Relaxed structures from a DFT study of interstitial H near the interface of Al2O3 on Si(001)

They can include metastable forms and reference structures, such as a clean host or a free molecule. Learned potentials proposed many of the starting structures, and made any amorphous part.

A periodic cell (Al54H5O93Si104, charge -1), relaxed in r2SCAN:
256
Lattice="10.8885 0 0 0 10.8885 0 0.0498 0.3116 31.9149" pbc="T T T"
O 1.473 4.271 0.012
O 4.079 7.056 0.14
Si 8.463 2.517 0.489
Si 0.246 5.312 0.517
Si 6.01 10.453 0.485
Si 5.141 5.887 0.553
Si 3.072 8.268 0.602
Si 0.124 0.092 0.732
Si 2.557 3.197 0.701
Si 7.732 8.78 0.655
H 1.084 9.802 0.94
Si 6.895 1.361 1.816
Si 9.565 4.163 1.846
Si 1.386 7.015 1.751
Si 6.813 6.981 1.846
Si 4.276 9.71 1.949
Si 9.443 9.738 1.933
Si 1.408 1.586 1.975
Si 4.103 4.338 1.994
Si 5.527 2.84 3.14
Si 2.842 0.198 3.223
Si 8.222 5.595 3.152
Si 0.005 8.323 3.154
Si 10.883 2.886 3.317
Si 2.693 5.691 3.278
Si 5.51 8.294 3.337
Si 8.16 0.157 3.369
Si 6.859 4.23 4.531
Si 1.409 9.689 4.52
Si 4.17 1.544 4.6
Si 1.377 4.272 4.628
Si 9.568 6.959 4.562
Si 9.553 1.52 4.673
Si 4.092 6.978 4.652
Si 6.845 9.653 4.706
Si 0.066 0.14 5.944
Si 2.771 2.894 5.947
Si 5.486 5.579 5.928
Si 5.478 0.167 6.006
Si 8.189 2.906 5.977
Si 0.021 5.622 5.978
Si 8.235 8.292 5.994
Si 2.736 8.358 5.964
Si 1.409 1.514 7.314
Si 4.13 4.244 7.311
Si 9.555 4.256 7.341
Si 6.84 6.934 7.324
Si 1.395 6.984 7.334
Si 4.096 9.694 7.346
Si 9.6 9.681 7.323
Si 6.848 1.533 7.354
Si 2.742 0.157 8.706
Si 8.235 0.157 8.684
Si 0.031 2.87 8.68
Si 5.472 2.899 8.691
Si 2.775 5.607 8.672
Si 8.201 5.602 8.708
Si 0.047 8.34 8.702
Si 5.477 8.316 8.679
Si 4.115 1.524 10.031
Si 1.4 4.243 10.022
Si 9.561 6.994 10.045
Si 6.862 9.678 10.031
Si 9.57 1.514 10.083
Si 6.843 4.239 10.065
Si 4.132 6.95 10.063
Si 1.385 9.688 10.09
Si 5.517 0.188 11.359
Si 2.74 2.861 11.382
Si 8.173 2.865 11.436
Si 0.039 5.624 11.364
Si 5.53 5.62 11.44
Si 2.756 8.304 11.416
Si 8.205 8.331 11.435
Si 0.023 0.149 11.476
Si 4.156 4.186 12.694
Si 9.535 4.3 12.707
Si 4.178 9.697 12.671
Si 1.399 1.53 12.807
Si 6.825 1.49 12.835
Si 1.375 6.942 12.779
Si 6.898 6.975 12.853
Si 9.513 9.69 12.853
Si 2.815 5.528 14.008
Si 10.836 2.95 14.059
Si 5.522 8.43 14.103
Si 2.849 11 14.06
Si 5.443 2.868 14.168
Si 8.266 5.578 14.229
Si 10.871 8.283 14.168
Si 8.142 0.154 14.281
Si 4.142 6.981 15.262
Si 1.435 4.2 15.367
Si 1.429 9.684 15.37
Si 9.49 1.666 15.527
Si 6.82 4.2 15.541
Si 4.092 1.479 15.564
Si 9.589 6.95 15.688
Si 6.756 9.689 15.724
Si 0.453 0.614 16.419
Si 2.152 2.293 16.577
Si 5.677 5.909 16.648
Si 2.666 8.148 16.619
Si 0.511 5.815 16.758
Si 7.963 8.104 17.033
Si 5.578 0.437 17.104
Si 7.945 2.734 17.051
O 1.566 7.027 17.166
O 6.842 6.907 17.296
O 6.953 1.389 17.52
H 0.14 0.322 17.847
H 4.88 5.367 17.765
O 3.591 8.728 17.798
O 2.194 2.366 18.241
O 0.426 5.047 18.204
O 8.512 8.756 18.401
O 8.281 3.357 18.48
O 5.175 0.385 18.743
Al 1.605 0.863 19.288
Al 1.052 3.639 19.251
O 1.5 10.038 19.28
Al 7.012 0.891 19.419
Al 3.734 8.274 19.457
O 8.773 0.615 19.607
O 2.495 4.68 19.599
O 5.435 7.627 19.596
O 0.33 2.062 19.672
O 5.413 4.71 19.827
Al 1.159 6.06 19.753
O 7.921 5.622 19.865
Al 8.641 9.638 19.939
Al 6.258 6.166 20.036
O 2.249 7.483 20.002
O 10.691 7.219 20.094
Al 7.631 3.784 20.156
O 6.576 2.305 20.321
O 6.901 10.163 20.314
Al 4.424 0.213 20.432
Al 0.859 8.793 20.359
O 2.88 1.06 20.52
Al 9.826 1.608 20.629
Al 3.901 4.436 20.581
O 0.262 4.695 20.569
Al 9.127 6.632 20.713
O 4.279 9.403 20.709
O 10.171 9.638 20.803
Al 6.023 8.711 20.984
O 8.085 8.112 21.094
O 9.069 3.137 21.165
O 4.132 3.041 21.633
O 6.105 6.635 21.785
O 5.232 0.735 21.928
O 10.627 0.94 22.033
O 3.411 5.509 22.004
Al 2.794 1.931 22.064
Al 5.849 2.507 22.077
O 6.93 4.066 22.057
O 1.381 9.226 22.113
Al 10.456 4.434 22.154
O 9.091 5.689 22.239
O 1.512 3.147 22.355
Al 10.638 10.045 22.518
O 6.22 9.147 22.746
Al 4.657 6.473 22.76
O 7.373 1.676 22.905
Al 8.212 8.45 22.899
Al 6.673 10.939 22.916
Al 8.33 3.127 22.978
Al 2.18 4.658 22.983
O 0.727 5.619 23.06
Al 7.228 5.58 23.111
O 10.003 8.31 23.18
O 8.361 10.227 23.236
O 2.17 0.919 23.342
O 3.985 7.97 23.265
Al 2.435 8.786 23.413
Al 0.416 1.796 23.533
O 10.073 3.168 23.451
O 5.305 2.733 23.973
O 5.492 5.567 23.986
Al 10.91 7.002 23.96
O 7.656 7.154 23.963
O 10.734 10.848 24.235
O 7.959 4.352 24.314
Al 4.987 9.19 24.283
O 3.004 4.111 24.413
O 5.752 10.838 24.511
O 1.472 7.859 24.577
Al 4.756 4.206 24.719
O 3.225 9.792 24.698
Al 9.123 10.508 24.836
Al 2.17 0.463 25.101
Al 5.09 1.432 25.109
O 1.049 2.069 25.303
O 10.246 6.169 25.361
Al 8.876 5.062 25.607
O 5.707 8.284 25.643
O 3.46 1.592 25.718
Al 7.4 7.684 25.66
O 8.538 9.068 25.685
Al 2.31 3.188 25.871
O 8.553 0.64 26.169
Al 1.992 8.442 26.214
O 7.713 6.092 26.445
O 1.43 10.223 26.408
O 4.483 4.353 26.491
O 1.849 4.951 26.492
O 5.885 2.04 26.574
O 9.887 4.229 26.817
O 3.467 7.444 26.768
Al 0.287 5.748 26.921
Al 3.372 5.707 27.079
Al 7.368 1.394 27.186
O 0.796 7.529 27.183
Al 5.181 8.113 27.417
Al 8.225 9.764 27.361
O 2.712 2.926 27.75
Al 4.72 2.875 27.691
O 7.262 8.286 27.663
Al 0.413 10.869 27.742
O 9.935 9.724 27.935
Al 9.703 2.977 28.008
O 7.982 2.668 28.178
Al 7.619 6.587 28.176
O 7.055 10.899 28.205
O 10.628 1.518 28.332
O 5.658 6.556 28.277
O 4.696 9.453 28.344
O 9.447 6.877 28.509
Al 10.637 8.14 28.486
O 0.547 5.242 28.68
O 4.416 1.37 28.771
Al 2.679 1.548 28.947
O 3.321 5.282 28.863
O 1.831 10.922 28.873
O 5.613 3.786 28.952
Al 1.908 4.195 28.969
Al 5.448 10.772 29.118
O 7.962 5.235 29.304
Al 5.013 5.403 29.431
Al 7.296 3.641 29.543
Al 9.825 5.408 29.617
O 9.933 3.538 29.674
O 1.644 2.679 29.927
O 0.554 8.595 29.885
Al 10.823 2.07 30.279
Al 1.468 9.925 30.34
O 5.738 10.949 30.825
O 0.461 0.414 30.968
O 5.55 5.526 31.046
O 7.547 3.147 31.154
O 10.306 6.03 31.156
H 8.225 8.714 31.192
O 2.863 9.487 31.207
H 3.437 2.885 31.546
O 9.845 1.989 31.838

A periodic cell (Al54H5O93Si104, charge -1), relaxed in r2SCAN:
256
Lattice="10.8885 0 0 0 10.8885 0 0.0498 0.3116 31.9149" pbc="T T T"
O 1.457 4.248 0.049
Si 5.85 9.808 0.065
O 3.865 6.922 0.211
Si 8.293 2.515 0.607
Si 0.211 5.267 0.554
Si 5.075 5.875 0.569
Si 7.85 8.674 0.626
Si 10.681 0.431 0.708
Si 2.57 3.189 0.714
Si 2.979 8.188 0.78
Si 6.738 1.221 1.784
Si 6.813 6.946 1.839
Si 9.541 4.115 1.879
Si 1.319 6.931 1.857
Si 4.347 9.646 1.932
Si 9.49 9.707 1.931
Si 1.435 1.545 1.961
Si 4.125 4.292 2.031
Si 2.892 0.148 3.189
Si 5.582 2.807 3.163
Si 8.206 5.565 3.173
Si 0.02 8.318 3.217
Si 8.167 0.188 3.327
Si 0.013 2.848 3.334
Si 2.712 5.646 3.321
Si 5.561 8.273 3.353
Si 1.454 9.68 4.539
Si 4.178 1.535 4.589
Si 6.856 4.215 4.569
Si 9.543 6.948 4.579
Si 9.568 1.485 4.684
Si 1.389 4.239 4.655
Si 4.122 6.964 4.663
Si 6.895 9.652 4.696
Si 0.095 0.128 5.958
Si 5.495 0.15 5.988
Si 2.783 2.862 5.966
Si 8.207 2.887 5.986
Si 0.024 5.609 5.98
Si 5.501 5.573 5.958
Si 2.766 8.338 5.979
Si 8.238 8.286 6.021
Si 1.423 1.499 7.34
Si 4.141 4.227 7.322
Si 1.407 6.969 7.338
Si 9.622 9.668 7.333
Si 6.857 1.516 7.353
Si 9.565 4.243 7.351
Si 6.846 6.931 7.352
Si 4.122 9.684 7.352
Si 2.764 0.141 8.718
Si 8.247 0.144 8.687
Si 0.043 2.862 8.693
Si 5.486 2.884 8.698
Si 2.784 5.592 8.68
Si 8.212 5.592 8.72
Si 0.064 8.326 8.713
Si 5.487 8.311 8.702
Si 4.13 1.514 10.043
Si 1.41 4.234 10.035
Si 6.876 9.673 10.045
Si 9.576 1.506 10.09
Si 6.853 4.228 10.073
Si 4.138 6.94 10.074
Si 9.574 6.984 10.056
Si 1.401 9.676 10.099
Si 5.531 0.182 11.373
Si 2.751 2.852 11.391
Si 8.182 2.856 11.447
Si 0.05 5.616 11.376
Si 5.539 5.611 11.448
Si 2.765 8.294 11.429
Si 8.217 8.323 11.444
Si 0.033 0.14 11.481
Si 4.164 4.179 12.703
Si 9.544 4.293 12.716
Si 4.188 9.69 12.68
Si 1.406 1.523 12.814
Si 6.835 1.485 12.849
Si 1.383 6.936 12.792
Si 6.906 6.968 12.86
Si 9.523 9.684 12.861
Si 2.824 5.521 14.018
Si 10.843 2.943 14.068
Si 5.53 8.424 14.111
Si 2.856 10.994 14.068
Si 5.45 2.863 14.177
Si 8.274 5.573 14.236
Si 10.877 8.278 14.178
Si 8.152 0.148 14.291
Si 4.148 6.977 15.271
Si 1.441 4.196 15.375
Si 1.435 9.679 15.378
Si 9.497 1.663 15.537
Si 6.826 4.199 15.547
Si 4.096 1.476 15.57
Si 9.592 6.947 15.697
Si 6.762 9.685 15.733
Si 0.46 0.61 16.427
Si 2.157 2.291 16.584
Si 2.669 8.143 16.626
Si 5.682 5.905 16.656
Si 0.513 5.811 16.765
Si 7.965 8.101 17.044
Si 5.582 0.435 17.108
Si 7.948 2.734 17.056
O 1.571 7.02 17.179
O 6.844 6.904 17.311
O 6.955 1.39 17.527
H 4.884 5.36 17.77
O 3.591 8.73 17.805
H 0.149 0.322 17.857
O 2.193 2.366 18.249
O 0.419 5.044 18.212
O 8.51 8.755 18.414
O 8.279 3.36 18.486
O 5.177 0.385 18.747
Al 1.603 0.863 19.291
Al 1.056 3.639 19.255
O 1.501 10.037 19.288
Al 7.01 0.897 19.422
Al 3.731 8.28 19.463
O 8.772 0.622 19.614
O 2.497 4.687 19.593
O 5.434 7.636 19.601
O 0.331 2.065 19.682
O 5.418 4.717 19.831
Al 1.158 6.062 19.752
O 7.92 5.632 19.869
Al 8.639 9.647 19.946
Al 6.258 6.176 20.036
O 2.248 7.485 20.01
O 10.689 7.221 20.099
Al 7.624 3.794 20.156
O 6.573 2.311 20.323
O 6.899 10.173 20.326
Al 4.423 0.215 20.432
Al 0.857 8.793 20.365
O 2.878 1.059 20.522
Al 9.823 1.616 20.635
Al 3.902 4.445 20.576
O 0.274 4.695 20.58
Al 9.121 6.648 20.716
O 4.277 9.406 20.718
O 10.17 9.641 20.81
Al 6.022 8.718 20.99
O 8.079 8.123 21.102
O 9.065 3.148 21.169
O 4.128 3.048 21.622
O 6.1 6.644 21.789
O 5.224 0.743 21.931
O 10.614 0.946 22.045
O 3.405 5.514 22.003
Al 2.804 1.928 22.066
Al 5.843 2.516 22.073
O 6.925 4.076 22.058
O 1.377 9.224 22.119
Al 10.438 4.447 22.152
O 9.082 5.703 22.242
O 1.514 3.137 22.366
Al 10.638 10.047 22.524
Al 4.648 6.484 22.761
O 6.219 9.154 22.756
O 7.361 1.686 22.909
Al 8.207 8.465 22.906
Al 6.667 10.947 22.919
Al 8.322 3.133 22.983
Al 2.17 4.661 22.976
O 0.717 5.621 23.063
Al 7.221 5.591 23.111
O 9.994 8.312 23.188
O 8.364 10.243 23.238
O 2.178 0.918 23.345
O 3.976 7.98 23.272
Al 2.422 8.788 23.424
Al 0.424 1.819 23.52
O 10.067 3.183 23.45
O 5.279 2.744 23.959
O 5.483 5.579 23.989
Al 10.899 7 23.964
O 7.653 7.167 23.971
O 10.763 10.826 24.241
O 7.945 4.359 24.315
Al 4.974 9.197 24.292
O 2.989 4.125 24.414
O 5.734 10.847 24.512
O 1.458 7.86 24.587
Al 4.741 4.216 24.713
O 3.201 9.786 24.724
Al 9.131 10.556 24.834
Al 2.141 0.468 25.105
Al 5.066 1.444 25.096
O 1.035 2.077 25.296
O 10.231 6.169 25.366
Al 8.86 5.062 25.609
O 5.692 8.287 25.649
O 3.442 1.601 25.722
Al 7.386 7.696 25.662
O 8.488 9.131 25.696
Al 2.291 3.198 25.866
O 8.615 0.79 26.084
Al 1.981 8.449 26.219
O 7.702 6.101 26.445
O 1.427 10.234 26.45
O 5.884 2.078 26.54
O 4.461 4.361 26.487
O 1.827 4.96 26.49
O 9.86 4.221 26.824
O 3.448 7.446 26.772
Al 0.267 5.746 26.924
Al 7.384 1.426 27.108
Al 3.35 5.711 27.078
O 0.776 7.529 27.186
Al 5.156 8.106 27.416
Al 8.204 9.725 27.387
O 2.668 2.937 27.745
Al 4.713 2.89 27.667
O 7.245 8.268 27.683
Al 0.401 10.851 27.777
O 9.91 9.721 27.945
Al 9.669 2.968 28.012
O 7.041 10.905 28.082
O 7.954 2.647 28.201
Al 7.596 6.569 28.181
O 5.631 6.545 28.268
O 4.672 9.463 28.322
O 10.605 1.505 28.363
O 9.424 6.874 28.53
Al 10.617 8.129 28.488
O 4.392 1.375 28.694
O 0.515 5.23 28.683
Al 2.67 1.557 28.936
O 3.292 5.287 28.86
O 5.582 3.787 28.958
Al 1.886 4.198 28.966
Al 5.453 10.806 29.023
O 1.799 10.935 28.952
O 7.947 5.211 29.294
Al 4.981 5.409 29.435
Al 7.26 3.626 29.562
Al 9.8 5.398 29.637
O 9.916 3.514 29.691
O 1.631 2.676 29.93
O 0.542 8.609 29.87
Al 10.823 2.065 30.228
Al 1.403 9.937 30.406
O 5.829 11.112 30.691
O 5.508 5.565 31.045
O 0.398 0.42 31.058
O 7.548 3.208 31.184
O 10.305 6.005 31.172
H 8.466 8.467 31.255
H 5.463 8.837 31.292
H 3.431 2.896 31.535
O 2.602 9.537 31.525
O 9.754 1.955 31.897

A periodic cell (Al54H5O93Si104, charge +1), relaxed in r2SCAN:
256
Lattice="10.8885 0 0 0 10.8885 0 0.0498 0.3116 31.9149" pbc="T T T"
O 1.419 4.229 0.044
O 4.03 7.078 0.08
Si 8.329 2.539 0.494
Si 0.216 5.292 0.522
Si 5.092 5.902 0.528
Si 7.727 8.744 0.639
Si 10.691 0.442 0.666
Si 2.536 3.18 0.692
Si 3.028 8.235 0.672
Si 6.033 10.433 0.683
Si 9.513 4.158 1.832
Si 1.366 6.962 1.791
Si 6.777 6.963 1.838
Si 6.885 1.368 1.921
Si 9.49 9.7 1.871
Si 1.403 1.553 1.96
Si 4.082 4.334 1.976
Si 4.248 9.658 2.012
Si 2.807 0.166 3.245
Si 5.484 2.855 3.18
Si 8.184 5.585 3.154
Si 0.021 8.31 3.165
Si 10.854 2.862 3.303
Si 2.69 5.663 3.302
Si 8.227 0.124 3.378
Si 5.53 8.27 3.373
Si 4.134 1.535 4.611
Si 6.841 4.226 4.555
Si 1.353 4.253 4.627
Si 9.543 6.953 4.554
Si 1.395 9.67 4.555
Si 9.565 1.51 4.7
Si 4.085 6.959 4.671
Si 6.866 9.642 4.713
Si 0.063 0.127 5.976
Si 5.474 0.159 5.997
Si 2.742 2.881 5.961
Si 8.177 2.893 5.987
Si 5.475 5.568 5.954
Si 10.892 5.614 5.971
Si 2.731 8.337 5.983
Si 8.232 8.277 6.013
Si 1.402 1.502 7.34
Si 4.111 4.229 7.322
Si 9.546 4.247 7.344
Si 6.833 6.922 7.342
Si 1.381 6.965 7.342
Si 4.097 9.682 7.348
Si 9.591 9.666 7.343
Si 6.834 1.521 7.359
Si 2.744 0.142 8.715
Si 8.221 0.144 8.692
Si 0.019 2.862 8.69
Si 5.459 2.886 8.698
Si 2.761 5.592 8.683
Si 8.194 5.588 8.719
Si 0.041 8.324 8.714
Si 5.469 8.305 8.69
Si 4.109 1.511 10.042
Si 1.389 4.23 10.034
Si 6.853 9.666 10.042
Si 9.558 1.503 10.09
Si 6.833 4.225 10.071
Si 4.121 6.937 10.07
Si 9.554 6.98 10.056
Si 1.382 9.674 10.096
Si 5.51 0.176 11.369
Si 2.731 2.847 11.389
Si 8.163 2.852 11.443
Si 0.031 5.612 11.375
Si 5.522 5.608 11.445
Si 2.748 8.29 11.424
Si 8.198 8.319 11.442
Si 10.905 0.136 11.479
Si 4.149 4.173 12.697
Si 9.526 4.287 12.713
Si 4.17 9.683 12.676
Si 1.392 1.516 12.813
Si 6.819 1.478 12.844
Si 1.367 6.93 12.788
Si 6.891 6.962 12.858
Si 9.508 9.677 12.857
Si 2.81 5.516 14.012
Si 10.83 2.938 14.062
Si 5.515 8.418 14.106
Si 2.841 10.985 14.066
Si 5.436 2.857 14.17
Si 8.259 5.568 14.235
Si 10.863 8.27 14.175
Si 8.139 0.141 14.284
Si 4.135 6.97 15.264
Si 1.431 4.188 15.369
Si 1.421 9.67 15.376
Si 9.487 1.655 15.528
Si 6.811 4.191 15.541
Si 4.089 1.464 15.563
Si 9.584 6.935 15.697
Si 6.754 9.673 15.724
Si 0.448 0.603 16.423
Si 2.15 2.279 16.572
Si 2.659 8.134 16.623
Si 5.669 5.899 16.651
Si 0.508 5.799 16.767
Si 7.941 2.726 17.044
Si 7.957 8.091 17.04
Si 5.582 0.422 17.098
O 1.562 7.012 17.178
O 6.836 6.892 17.308
O 6.955 1.379 17.513
H 4.867 5.359 17.766
O 3.592 8.722 17.793
H 0.139 0.321 17.855
O 2.193 2.352 18.236
O 0.425 5.028 18.212
O 8.501 8.749 18.409
O 8.271 3.347 18.475
O 5.191 0.364 18.739
Al 1.076 3.621 19.247
Al 1.617 0.848 19.283
O 1.512 10.023 19.279
Al 7.021 0.888 19.407
Al 3.737 8.274 19.452
O 8.783 0.613 19.602
O 2.521 4.671 19.575
O 5.441 7.63 19.588
O 0.352 2.049 19.698
Al 1.176 6.046 19.741
O 5.451 4.693 19.824
O 7.933 5.623 19.852
Al 8.65 9.645 19.937
Al 6.271 6.17 20.004
O 2.26 7.471 20.004
Al 7.614 3.786 20.138
O 10.701 7.205 20.087
O 6.58 2.29 20.324
Al 0.867 8.776 20.348
O 6.909 10.177 20.341
Al 4.443 0.199 20.423
O 2.9 1.046 20.506
Al 9.829 1.608 20.629
Al 3.924 4.426 20.558
O 0.313 4.674 20.587
Al 9.126 6.646 20.69
O 4.287 9.393 20.717
O 10.182 9.632 20.804
Al 6.032 8.708 20.977
O 8.088 8.118 21.087
O 9.068 3.145 21.158
O 4.145 3.04 21.623
O 6.117 6.628 21.767
O 5.218 0.733 21.942
O 3.419 5.495 21.992
O 10.598 0.936 22.059
Al 2.839 1.896 22.056
Al 5.856 2.5 22.062
O 6.932 4.059 22.057
Al 10.428 4.454 22.134
O 1.391 9.202 22.108
O 9.085 5.708 22.226
O 1.549 3.102 22.394
Al 10.666 10.035 22.512
Al 4.663 6.47 22.732
O 6.228 9.135 22.75
O 7.367 1.672 22.918
Al 8.216 8.448 22.884
Al 6.675 10.93 22.913
Al 8.33 3.121 22.967
Al 2.181 4.648 22.964
O 0.725 5.605 23.053
Al 7.231 5.581 23.084
O 10.004 8.308 23.181
O 2.183 0.881 23.322
O 3.997 7.96 23.271
O 8.359 10.217 23.271
O 10.077 3.19 23.437
Al 2.438 8.757 23.405
Al 0.447 1.842 23.482
Al 10.913 6.993 23.938
O 5.285 2.738 23.97
O 5.497 5.584 23.977
O 7.663 7.151 23.956
O 7.957 4.356 24.31
Al 4.991 9.172 24.282
O 10.795 10.784 24.256
O 2.991 4.16 24.443
O 5.734 10.824 24.509
O 1.48 7.825 24.575
Al 4.761 4.222 24.696
O 3.196 9.739 24.742
Al 9.174 10.449 24.837
Al 2.113 0.427 25.066
Al 5.056 1.418 25.07
O 1.029 2.064 25.284
O 10.265 6.169 25.357
Al 8.879 5.078 25.585
Al 7.41 7.677 25.635
O 3.428 1.56 25.678
O 5.727 8.308 25.675
O 8.585 9.021 25.72
Al 2.325 3.143 25.83
O 8.573 0.573 26.191
Al 2.019 8.45 26.184
O 1.44 10.222 26.445
O 4.532 4.367 26.48
O 7.735 6.113 26.46
O 5.857 1.99 26.563
O 1.867 4.892 26.619
O 9.89 4.243 26.803
O 3.493 7.457 26.78
Al 0.287 5.761 26.91
Al 7.369 1.382 27.133
Al 3.427 5.719 27.06
O 0.818 7.528 27.186
Al 5.217 8.113 27.449
Al 8.253 9.758 27.361
O 2.791 2.881 27.712
Al 4.742 2.891 27.659
O 7.252 8.318 27.721
Al 0.417 10.871 27.74
Al 9.691 2.993 27.973
O 9.95 9.735 27.98
O 7.974 2.677 28.109
Al 7.628 6.609 28.185
O 7.066 10.924 28.226
O 10.624 1.533 28.326
O 5.678 6.543 28.282
O 9.442 6.906 28.541
Al 10.663 8.14 28.489
O 4.72 9.386 28.5
O 0.504 5.237 28.687
O 4.449 1.359 28.814
Al 1.917 4.219 28.781
O 3.344 5.28 28.839
Al 2.706 1.563 28.942
O 5.627 3.769 28.948
O 1.815 10.957 28.925
Al 5.472 10.787 29.051
O 7.963 5.242 29.327
Al 5.021 5.39 29.423
Al 7.323 3.637 29.489
Al 9.819 5.426 29.618
O 9.866 3.515 29.683
O 1.639 2.73 29.843
O 0.581 8.59 29.898
Al 10.858 2.092 30.161
Al 1.424 9.955 30.364
O 5.855 0.35 30.886
H 6.164 1.281 30.867
O 0.421 0.449 31.023
O 5.539 5.519 31.047
O 7.449 2.943 31.073
H 8.124 8.758 31.131
O 10.282 6.034 31.168
H 3.392 2.853 31.525
O 2.683 9.627 31.453
O 9.764 1.969 31.86
